First-principles data

With DFT-r2SCAN, we obtain for TlGd(SeO4)2 (No. 164) a number of 6s electrons per thallium atom in filled states of 2.0, a Tl 6s-band center vs. VBM (occupied states) of -1.61 eV, a number of 6p electrons per thallium atom in filled states of 0.4, a Tl 6p-band center vs. VBM (occupied states) of -2.01 eV, a number of 5d electrons per gadolinium atom in filled states of 1.1 and a Gd 5d-band center vs. VBM (occupied states) of -3.32 eV. With DFT-r2SCAN, we obtain for Sr2GdCu2IrO8 (No. 123) a magnetic moment of 0.00 μ_B/atom. Calculations on Zr4Ir2N (No. 227) with DFT-r2SCAN yield a small-sphere absorption in water over the 400–700 nm range of 12 μm²/μm³ and a small-sphere absorption in water over the 700–1350 nm range of 5.6 μm²/μm³. Calculations on MnNi4Si (C2/m) with DFT-r2SCAN yield a bulk elastic modulus of 201 GPa. Calculations on C5H5BrCuIN2 (No. 14) with r²SCAN+rVV10 shifted to the HSE06 gap yield a n (E ∥ b, λ = 589 nm) of 1.97, an index of refraction at 11° to the a-axis for a wavelength of 589 nm of 2.03 and a refractive index (589 nm, 18° from c) of 2.16. With r²SCAN+U, we obtain for K2MnCl4F2 (No. 12) a formation energy of -2.04 eV atom⁻¹. Calculations on CrCo2Rh (No. 119) with DFT-r2SCAN yield a width of the hyperbolic region of 0.00 eV and an avg. Im ε_inter for λ from 800 to 2500 nm of 46. With DFT-r2SCAN, we obtain for Ba2Zn2GeSi (P-6m2) a shortest Zn–Ge distance of 2.53 Å, a shortest Zn–Si distance of 2.53 Å and a shortest Ba–Zn distance of 3.52 Å. With r²SCAN+rVV10, we obtain for Sr3Ag6Sb5 (No. 59) a shortest Ag–Sb distance of 2.72 Å, a minimum Ag–Ag interatomic distance of 2.84 Å and a shortest Sr–Sb distance of 3.40 Å. Calculations on Sc3Zr3MnAs2 (No. 189) with DFT-r2SCAN yield a number of 3d electrons per scandium atom in filled states of 1.8, a DOS-weighted average of E − EF over occupied Sc 3d states of -1.58 eV, a number of 4d electrons per zirconium atom in filled states of 3.2, a DOS-weighted average of E − EF over occupied Zr 4d states of -1.71 eV, a number of 3d electrons per manganese atom in filled states of 5.7 and a DOS-weighted average of E − EF over occupied Mn 3d states of -2.47 eV. Calculations on RbHgAuS2 (No. 13) with r²SCAN+rVV10 shifted to the HSE06 gap yield a 589 nm index of refraction with vibration direction approximately normal to (100) of 2.46, a n (E ∥ b, λ = 589 nm) of 2.52 and a refractive index (589 nm, 7° from c) of 2.58. With DFT-HSE06, we obtain for PtRhSbO6 (No. 163) a calculated smallest direct band-gap energy Eg,dir of 2.30 eV, a calculated band-gap energy (incl. SOC) of 2.25 eV and a calculated direct gap Eg,dir with spin-orbit coupling included of 2.30 eV. Calculations on Li2TlPSe4 (No. 121) with r²SCAN+rVV10 shifted to the HSE06 gap yield a static index of refraction (electronic only) of 2.55, a clamped-ion dielectric permittivity ε(∞) of 6.51, a refractive index at 589 nm of 2.82, a long-wavelength Δn of 0.054, a birefringence value (Δn) at λ = 589 nm of 0.045 and a threshold energy for direct absorption of 1 per micrometer of 2.31 eV. With r²SCAN+rVV10, we obtain for EuAl2Se2S2 (Cccm) a conduction-band density-of-states effective mass of 0.47 m_0, an effective density of states in the conduction band at room temperature of 8e+18 per cm³, an energy offset of the next same-spin conduction band of 0.32 eV, a ΔE from CBM to opposite-spin CBM of 0.38 eV, a density-of-states mass md* for holes of 30 m_0 and a valence-band effective DOS at room temperature of 4.1e+21 per cm³. Calculations on V7Ir (I4/mmm) with DFT-r2SCAN yield an imaginary part of the interband dielectric function at 0.5 eV of 112, an imaginary part of the interband dielectric function at 0.75 eV of 68, an imaginary part of the interband dielectric function at 1 eV of 45, an imaginary part of the interband dielectric function at 1.25 eV of 38, an imaginary part of the interband dielectric function at 1.5 eV of 35 and an imaginary part of the interband dielectric function at 2 eV of 30. With r²SCAN+U, we obtain for Ni3Mn3Te2O16 (No. 8) a Curie–Weiss temperature of 11 K.